Simulation summary

- In₃Li₄ScTe₈ (C2/m): MS0 (remark: doubtful: it includes the strain energy of another functional's geometry) energy of mixing from LiScTe2 and LiInTe2 in the Pnnm structure 8.717 meV/atom
- InLi₄Sc₃Te₈ (C2/m): HISS+SOC (remark: doubtful: it includes the strain energy of another functional's geometry) energy of mixing from LiScTe2 and LiInTe2 in the Pnnm structure 7.997 meV/atom